Calculated properties

At the G0W0@ωB97X-D3(BJ)//ωB97X-D3(BJ) level, gaseous HfF2(NMe2)2 (name: bis(dimethylamido)difluorohafnium) (remark: not checked against measurements) shows an electron binding energy of occupied level 7, numbered downward from the highest with degenerate levels taken together of 14.1 eV, an electron binding energy of occupied level 8, numbered downward from the highest with degenerate levels taken together of 14.4 eV, an electron binding energy of occupied level 9, numbered downward from the highest with degenerate levels taken together of 14.8 eV, an electron binding energy of occupied level 10, numbered downward from the highest with degenerate levels taken together of 15.4 eV, an electron binding energy of occupied level 11, numbered downward from the highest with degenerate levels taken together of 15.8 eV and an electron binding energy of occupied level 12, numbered downward from the highest with degenerate levels taken together of 16.2 eV.

At the G0W0@ωB97X-D3(BJ)//ωB97X-D3(BJ) level, gaseous dmbd (name: 2,3-dimethyl-1,3-butadiene) shows an electron binding energy of occupied level 7, numbered downward from the highest with degenerate levels taken together of 14.3 eV, an electron binding energy of occupied level 8, numbered downward from the highest with degenerate levels taken together of 14.8 eV, an electron binding energy of occupied level 9, numbered downward from the highest with degenerate levels taken together of 15.4 eV, an electron binding energy of occupied level 10, numbered downward from the highest with degenerate levels taken together of 16.4 eV, an electron binding energy of occupied level 11, numbered downward from the highest with degenerate levels taken together of 16.9 eV and an electron binding energy of occupied level 12, numbered downward from the highest with degenerate levels taken together of 19.4 eV.

At the G0W0@ωB97X-D3(BJ)//ωB97X-D3(BJ) level, gaseous Mo(C2H4)(CO)5 (name: pentacarbonyl(ethylene)molybdenum) (remark: not checked against measurements) shows an electron binding energy of occupied level 7, numbered downward from the highest with degenerate levels taken together of 15.0 eV, an electron binding energy of occupied level 8, numbered downward from the highest with degenerate levels taken together of 15.4 eV, an electron binding energy of occupied level 9, numbered downward from the highest with degenerate levels taken together of 15.8 eV, an electron binding energy of occupied level 10, numbered downward from the highest with degenerate levels taken together of 16.1 eV, an electron binding energy of occupied level 11, numbered downward from the highest with degenerate levels taken together of 16.7 eV and an electron binding energy of occupied level 12, numbered downward from the highest with degenerate levels taken together of 18.6 eV.

At the G0W0@ωB97X-D3(BJ)//ωB97X-D3(BJ) level, gaseous Si(NMe2)2 (name: bis(dimethylamido)silicon) shows an electron binding energy of occupied level 7, numbered downward from the highest with degenerate levels taken together of 14.9 eV, an electron binding energy of occupied level 8, numbered downward from the highest with degenerate levels taken together of 15.5 eV, an electron binding energy of occupied level 9, numbered downward from the highest with degenerate levels taken together of 15.6 eV, an electron binding energy of occupied level 10, numbered downward from the highest with degenerate levels taken together of 16.0 eV and an electron binding energy of occupied level 11, numbered downward from the highest with degenerate levels taken together of 17.2 eV.

At the G0W0@ωB97X-D3(BJ)//ωB97X-D3(BJ) level, gaseous Zr(O)H2 (name: dihydridooxozirconium) (remark: not checked against measurements) shows an electron binding energy of occupied level 7, numbered downward from the highest with degenerate levels taken together of 38.3 eV.

At the G0W0@ωB97X-D3(BJ)//ωB97X-D3(BJ) level, gaseous SiH2(NHtBu)2 (name: bis(tert-butylamino)silane (BTBAS)) shows an electron binding energy of occupied level 7, numbered downward from the highest with degenerate levels taken together of 13.0 eV, an electron binding energy of occupied level 8, numbered downward from the highest with degenerate levels taken together of 13.4 eV, an electron binding energy of occupied level 9, numbered downward from the highest with degenerate levels taken together of 13.9 eV, an electron binding energy of occupied level 10, numbered downward from the highest with degenerate levels taken together of 14.1 eV, an electron binding energy of occupied level 11, numbered downward from the highest with degenerate levels taken together of 14.4 eV and an electron binding energy of occupied level 12, numbered downward from the highest with degenerate levels taken together of 15.1 eV.

According to G0W0@ωB97X-D3(BJ)//ωB97X-D3(BJ), gaseous SnHBr2 (name: dibromohydridotin) (remark: not checked against measurements) has an electron binding energy of occupied level 7, numbered downward from the highest with degenerate levels taken together of 12.4 eV, an electron binding energy of occupied level 8, numbered downward from the highest with degenerate levels taken together of 12.5 eV, an electron binding energy of occupied level 9, numbered downward from the highest with degenerate levels taken together of 12.9 eV, an electron binding energy of occupied level 10, numbered downward from the highest with degenerate levels taken together of 16.2 eV, an electron binding energy of occupied level 11, numbered downward from the highest with degenerate levels taken together of 16.8 eV and an electron binding energy of occupied level 12, numbered downward from the highest with degenerate levels taken together of 24.0 eV.

According to G0W0@ωB97X-D3(BJ)//ωB97X-D3(BJ), gaseous RhCl2Br (name: bromodichlororhodium) (remark: not checked against measurements; a ground state's spin is unsure) has an electron binding energy of occupied level 7, numbered downward from the highest with degenerate levels taken together of 12.9 eV, an electron binding energy of occupied level 8, numbered downward from the highest with degenerate levels taken together of 13.5 eV, an electron binding energy of occupied level 9, numbered downward from the highest with degenerate levels taken together of 14.0 eV, an electron binding energy of occupied level 10, numbered downward from the highest with degenerate levels taken together of 24.3 eV and an electron binding energy of occupied level 11, numbered downward from the highest with degenerate levels taken together of 25.1 eV.

At the G0W0@ωB97X-D3(BJ)//ωB97X-D3(BJ) level, gaseous HfF4(AsH3) (name: (arsine)tetrafluorohafnium) (remark: not checked against measurements) shows an electron binding energy of occupied level 7, numbered downward from the highest with degenerate levels taken together of 15.9 eV, an electron binding energy of occupied level 8, numbered downward from the highest with degenerate levels taken together of 22.1 eV, an electron binding energy of occupied level 9, numbered downward from the highest with degenerate levels taken together of 35.5 eV and an electron binding energy of occupied level 10, numbered downward from the highest with degenerate levels taken together of 36.3 eV.

According to G0W0@ωB97X-D3(BJ)//ωB97X-D3(BJ), gaseous GeMe2(OMe) (name: methoxodimethylgermanium) (remark: not checked against measurements) has an electron binding energy of occupied level 7, numbered downward from the highest with degenerate levels taken together of 13.7 eV, an electron binding energy of occupied level 8, numbered downward from the highest with degenerate levels taken together of 14.1 eV, an electron binding energy of occupied level 9, numbered downward from the highest with degenerate levels taken together of 14.5 eV, an electron binding energy of occupied level 10, numbered downward from the highest with degenerate levels taken together of 14.6 eV, an electron binding energy of occupied level 11, numbered downward from the highest with degenerate levels taken together of 14.7 eV and an electron binding energy of occupied level 12, numbered downward from the highest with degenerate levels taken together of 15.2 eV.

At the G0W0@ωB97X-D3(BJ)//ωB97X-D3(BJ) level, gaseous MoO2FCl (name: chlorofluorodioxomolybdenum) (remark: not checked against measurements) shows an electron binding energy of occupied level 7, numbered downward from the highest with degenerate levels taken together of 14.6 eV, an electron binding energy of occupied level 8, numbered downward from the highest with degenerate levels taken together of 15.5 eV, an electron binding energy of occupied level 9, numbered downward from the highest with degenerate levels taken together of 15.9 eV, an electron binding energy of occupied level 10, numbered downward from the highest with degenerate levels taken together of 16.6 eV, an electron binding energy of occupied level 11, numbered downward from the highest with degenerate levels taken together of 17.3 eV and an electron binding energy of occupied level 12, numbered downward from the highest with degenerate levels taken together of 25.5 eV.

At the G0W0@ωB97X-D3(BJ)//ωB97X-D3(BJ) level, gaseous CrBr4 (name: chromium tetrabromide) (remark: not checked against measurements) shows an electron binding energy of occupied level 7, numbered downward from the highest with degenerate levels taken together of 12.8 eV, an electron binding energy of occupied level 8, numbered downward from the highest with degenerate levels taken together of 13.3 eV, an electron binding energy of occupied level 9, numbered downward from the highest with degenerate levels taken together of 13.4 eV, an electron binding energy of occupied level 10, numbered downward from the highest with degenerate levels taken together of 24.3 eV and an electron binding energy of occupied level 11, numbered downward from the highest with degenerate levels taken together of 24.7 eV.

At the G0W0@ωB97X-D3(BJ)//ωB97X-D3(BJ) level, gaseous SiCl3(O2CH) (name: trichloro(formato)silane) shows an electron binding energy of occupied level 7, numbered downward from the highest with degenerate levels taken together of 13.4 eV, an electron binding energy of occupied level 8, numbered downward from the highest with degenerate levels taken together of 14.4 eV, an electron binding energy of occupied level 9, numbered downward from the highest with degenerate levels taken together of 15.2 eV, an electron binding energy of occupied level 10, numbered downward from the highest with degenerate levels taken together of 16.6 eV, an electron binding energy of occupied level 11, numbered downward from the highest with degenerate levels taken together of 16.9 eV and an electron binding energy of occupied level 12, numbered downward from the highest with degenerate levels taken together of 17.8 eV.

At the G0W0@ωB97X-D3(BJ)//ωB97X-D3(BJ) level, gaseous LaO(OH) (name: hydroxooxolanthanum) (remark: not checked against measurements) shows an electron binding energy of occupied level 7, numbered downward from the highest with degenerate levels taken together of 25.1 eV, an electron binding energy of occupied level 8, numbered downward from the highest with degenerate levels taken together of 27.7 eV and an electron binding energy of occupied level 9, numbered downward from the highest with degenerate levels taken together of 28.7 eV.

At the G0W0@ωB97X-D3(BJ)//ωB97X-D3(BJ) level, gaseous MoPhCl5 (name: pentachloro(phenyl)molybdenum) (remark: not checked against measurements) shows an electron binding energy of occupied level 7, numbered downward from the highest with degenerate levels taken together of 11.4 eV, an electron binding energy of occupied level 8, numbered downward from the highest with degenerate levels taken together of 12.0 eV, an electron binding energy of occupied level 9, numbered downward from the highest with degenerate levels taken together of 12.6 eV, an electron binding energy of occupied level 10, numbered downward from the highest with degenerate levels taken together of 12.8 eV, an electron binding energy of occupied level 11, numbered downward from the highest with degenerate levels taken together of 12.9 eV and an electron binding energy of occupied level 12, numbered downward from the highest with degenerate levels taken together of 13.6 eV.

At the G0W0@ωB97X-D3(BJ)//ωB97X-D3(BJ) level, gaseous SiH(OSiH3) (name: hydrido(siloxo)silicon) shows an electron binding energy of occupied level 7, numbered downward from the highest with degenerate levels taken together of 16.9 eV and an electron binding energy of occupied level 8, numbered downward from the highest with degenerate levels taken together of 19.5 eV.

At the G0W0@ωB97X-D3(BJ)//ωB97X-D3(BJ) level, gaseous LuMe2 (name: dimethyllutetium) (remark: not checked against measurements) shows an electron binding energy of occupied level 7, numbered downward from the highest with degenerate levels taken together of 13.3 eV, an electron binding energy of occupied level 8, numbered downward from the highest with degenerate levels taken together of 15.8 eV, an electron binding energy of occupied level 9, numbered downward from the highest with degenerate levels taken together of 16.0 eV, an electron binding energy of occupied level 10, numbered downward from the highest with degenerate levels taken together of 21.0 eV, an electron binding energy of occupied level 11, numbered downward from the highest with degenerate levels taken together of 35.7 eV and an electron binding energy of occupied level 12, numbered downward from the highest with degenerate levels taken together of 36.2 eV.

At the G0W0@ωB97X-D3(BJ)//ωB97X-D3(BJ) level, gaseous Ru(CO)(CNMe) (name: carbonyl(methyl isocyanide)ruthenium) (remark: not checked against measurements; a ground state's spin is unsure) shows an electron binding energy of occupied level 7, numbered downward from the highest with degenerate levels taken together of 14.3 eV, an electron binding energy of occupied level 8, numbered downward from the highest with degenerate levels taken together of 14.4 eV, an electron binding energy of occupied level 9, numbered downward from the highest with degenerate levels taken together of 14.7 eV, an electron binding energy of occupied level 10, numbered downward from the highest with degenerate levels taken together of 15.8 eV, an electron binding energy of occupied level 11, numbered downward from the highest with degenerate levels taken together of 17.6 eV and an electron binding energy of occupied level 12, numbered downward from the highest with degenerate levels taken together of 17.9 eV.

According to G0W0@ωB97X-D3(BJ)//ωB97X-D3(BJ), gaseous AlMe(OtBu) (name: (tert-butoxo)(methyl)aluminium) (remark: not checked against measurements) has an electron binding energy of occupied level 7, numbered downward from the highest with degenerate levels taken together of 13.2 eV, an electron binding energy of occupied level 8, numbered downward from the highest with degenerate levels taken together of 13.5 eV, an electron binding energy of occupied level 9, numbered downward from the highest with degenerate levels taken together of 13.9 eV, an electron binding energy of occupied level 10, numbered downward from the highest with degenerate levels taken together of 14.1 eV, an electron binding energy of occupied level 11, numbered downward from the highest with degenerate levels taken together of 15.4 eV and an electron binding energy of occupied level 12, numbered downward from the highest with degenerate levels taken together of 16.1 eV.

According to G0W0@ωB97X-D3(BJ)//ωB97X-D3(BJ), gaseous 4-MeOC6H4NH2 (name: 4-methoxyaniline) has an electron binding energy of occupied level 7, numbered downward from the highest with degenerate levels taken together of 13.2 eV, an electron binding energy of occupied level 8, numbered downward from the highest with degenerate levels taken together of 13.4 eV, an electron binding energy of occupied level 9, numbered downward from the highest with degenerate levels taken together of 14.0 eV, an electron binding energy of occupied level 10, numbered downward from the highest with degenerate levels taken together of 14.4 eV, an electron binding energy of occupied level 11, numbered downward from the highest with degenerate levels taken together of 15.2 eV and an electron binding energy of occupied level 12, numbered downward from the highest with degenerate levels taken together of 15.7 eV.

According to G0W0@ωB97X-D3(BJ)//ωB97X-D3(BJ), gaseous GeH(CF3) (name: hydrido(trifluoromethyl)germanium) has an electron binding energy of occupied level 7, numbered downward from the highest with degenerate levels taken together of 19.7 eV and an electron binding energy of occupied level 8, numbered downward from the highest with degenerate levels taken together of 19.8 eV.

At the G0W0@ωB97X-D3(BJ)//ωB97X-D3(BJ) level, gaseous BMe2(NEt2) (name: (diethylamino)dimethylborane) shows an electron binding energy of occupied level 7, numbered downward from the highest with degenerate levels taken together of 13.3 eV, an electron binding energy of occupied level 8, numbered downward from the highest with degenerate levels taken together of 13.9 eV, an electron binding energy of occupied level 9, numbered downward from the highest with degenerate levels taken together of 14.3 eV, an electron binding energy of occupied level 10, numbered downward from the highest with degenerate levels taken together of 14.3 eV, an electron binding energy of occupied level 11, numbered downward from the highest with degenerate levels taken together of 15.1 eV and an electron binding energy of occupied level 12, numbered downward from the highest with degenerate levels taken together of 16.1 eV.

At the G0W0@ωB97X-D3(BJ)//ωB97X-D3(BJ) level, gaseous BMe(OMe)2 (name: dimethoxy(methyl)borane) shows an electron binding energy of occupied level 7, numbered downward from the highest with degenerate levels taken together of 15.0 eV, an electron binding energy of occupied level 8, numbered downward from the highest with degenerate levels taken together of 15.5 eV, an electron binding energy of occupied level 9, numbered downward from the highest with degenerate levels taken together of 16.0 eV, an electron binding energy of occupied level 10, numbered downward from the highest with degenerate levels taken together of 16.1 eV, an electron binding energy of occupied level 11, numbered downward from the highest with degenerate levels taken together of 16.9 eV and an electron binding energy of occupied level 12, numbered downward from the highest with degenerate levels taken together of 17.8 eV.

At the G0W0@ωB97X-D3(BJ)//ωB97X-D3(BJ) level, gaseous Mn(OH)(CO)3 (name: tricarbonyl(hydroxo)manganese) (remark: not checked against measurements) shows an electron binding energy of occupied level 7, numbered downward from the highest with degenerate levels taken together of 17.3 eV, an electron binding energy of occupied level 8, numbered downward from the highest with degenerate levels taken together of 19.0 eV, an electron binding energy of occupied level 9, numbered downward from the highest with degenerate levels taken together of 19.7 eV, an electron binding energy of occupied level 10, numbered downward from the highest with degenerate levels taken together of 30.0 eV and an electron binding energy of occupied level 11, numbered downward from the highest with degenerate levels taken together of 34.9 eV.

At the G0W0@ωB97X-D3(BJ)//ωB97X-D3(BJ) level, gaseous Ti(SiH3)(OMe)3 (name: trimethoxo(silyl)titanium) (remark: not checked against measurements) shows an electron binding energy of occupied level 7, numbered downward from the highest with degenerate levels taken together of 15.5 eV, an electron binding energy of occupied level 8, numbered downward from the highest with degenerate levels taken together of 15.6 eV, an electron binding energy of occupied level 9, numbered downward from the highest with degenerate levels taken together of 15.7 eV, an electron binding energy of occupied level 10, numbered downward from the highest with degenerate levels taken together of 16.8 eV, an electron binding energy of occupied level 11, numbered downward from the highest with degenerate levels taken together of 22.1 eV and an electron binding energy of occupied level 12, numbered downward from the highest with degenerate levels taken together of 30.3 eV.

According to G0W0@ωB97X-D3(BJ)//ωB97X-D3(BJ), gaseous CH2F2 (name: difluoromethane) has an electron binding energy of occupied level 7, numbered downward from the highest with degenerate levels taken together of 19.4 eV.

At the G0W0@ωB97X-D3(BJ)//ωB97X-D3(BJ) level, gaseous ScOBr (name: bromooxoscandium) (remark: not checked against measurements) shows an electron binding energy of occupied level 7, numbered downward from the highest with degenerate levels taken together of 25.8 eV and an electron binding energy of occupied level 8, numbered downward from the highest with degenerate levels taken together of 39.2 eV.

According to G0W0@ωB97X-D3(BJ)//ωB97X-D3(BJ), gaseous SiCpCl (name: chloro(cyclopentadienyl)silicon) has an electron binding energy of occupied level 7, numbered downward from the highest with degenerate levels taken together of 14.3 eV, an electron binding energy of occupied level 8, numbered downward from the highest with degenerate levels taken together of 16.2 eV, an electron binding energy of occupied level 9, numbered downward from the highest with degenerate levels taken together of 18.0 eV and an electron binding energy of occupied level 10, numbered downward from the highest with degenerate levels taken together of 18.5 eV.

At the G0W0@ωB97X-D3(BJ)//ωB97X-D3(BJ) level, gaseous Pt(C2H4)(CO)2 (name: dicarbonyl(ethylene)platinum) (remark: not checked against measurements) shows an electron binding energy of occupied level 7, numbered downward from the highest with degenerate levels taken together of 15.0 eV, an electron binding energy of occupied level 8, numbered downward from the highest with degenerate levels taken together of 16.1 eV, an electron binding energy of occupied level 9, numbered downward from the highest with degenerate levels taken together of 16.2 eV, an electron binding energy of occupied level 10, numbered downward from the highest with degenerate levels taken together of 16.2 eV, an electron binding energy of occupied level 11, numbered downward from the highest with degenerate levels taken together of 16.7 eV and an electron binding energy of occupied level 12, numbered downward from the highest with degenerate levels taken together of 19.3 eV.

At the G0W0@ωB97X-D3(BJ)//ωB97X-D3(BJ) level, gaseous FeCl3 (name: iron trichloride) (remark: not checked against measurements) shows an electron binding energy of occupied level 7, numbered downward from the highest with degenerate levels taken together of 13.0 eV, an electron binding energy of occupied level 8, numbered downward from the highest with degenerate levels taken together of 13.4 eV, an electron binding energy of occupied level 9, numbered downward from the highest with degenerate levels taken together of 13.5 eV, an electron binding energy of occupied level 10, numbered downward from the highest with degenerate levels taken together of 14.4 eV, an electron binding energy of occupied level 11, numbered downward from the highest with degenerate levels taken together of 14.5 eV and an electron binding energy of occupied level 12, numbered downward from the highest with degenerate levels taken together of 16.9 eV.

At the G0W0@ωB97X-D3(BJ)//ωB97X-D3(BJ) level, gaseous Ru(CO)4(CNMe) (name: tetracarbonyl(methyl isocyanide)ruthenium) (remark: not checked against measurements) shows an electron binding energy of occupied level 7, numbered downward from the highest with degenerate levels taken together of 15.4 eV, an electron binding energy of occupied level 8, numbered downward from the highest with degenerate levels taken together of 15.9 eV, an electron binding energy of occupied level 9, numbered downward from the highest with degenerate levels taken together of 16.2 eV, an electron binding energy of occupied level 10, numbered downward from the highest with degenerate levels taken together of 17.0 eV, an electron binding energy of occupied level 11, numbered downward from the highest with degenerate levels taken together of 18.3 eV and an electron binding energy of occupied level 12, numbered downward from the highest with degenerate levels taken together of 19.0 eV.

At the G0W0@ωB97X-D3(BJ)//ωB97X-D3(BJ) level, gaseous Zn(Me-amd) (name: (N,N'-dimethylacetamidinato)zinc) (remark: not checked against measurements) shows an electron binding energy of occupied level 7, numbered downward from the highest with degenerate levels taken together of 11.5 eV, an electron binding energy of occupied level 8, numbered downward from the highest with degenerate levels taken together of 13.5 eV, an electron binding energy of occupied level 9, numbered downward from the highest with degenerate levels taken together of 14.0 eV, an electron binding energy of occupied level 10, numbered downward from the highest with degenerate levels taken together of 14.3 eV, an electron binding energy of occupied level 11, numbered downward from the highest with degenerate levels taken together of 14.7 eV and an electron binding energy of occupied level 12, numbered downward from the highest with degenerate levels taken together of 15.4 eV.